Computed values

| compound | case | theory | remark | energy relative to the free gas (at the transition state for passing through) [eV] |
|---|---|---|---|---|
| one NO molecule on free-standing graphene with a six-atom hole (one ring) whose 6 rim atoms are replaced by O | - | r2SCAN+rVV10 | r2SCAN+rVV10 missed its lab check on the few such cases measured; only a gas that has settled in a well meets a barrier | -0.052 |
| single HF molecule on free-standing monolayer hexagonal BN with a four-ring, pyrene-like nanopore of 16 missing atoms, rimmed by 10 atoms each with one H | after relaxation the defect differs on its two sides, one called upper | HSE06-D3(BJ) on r2SCAN+rVV10 geometries | r2SCAN+rVV10 missed its lab check on the few such cases measured; partly strain, at r2SCAN+rVV10's lattice constant; only a gas that has settled in a well meets a barrier | -0.13 |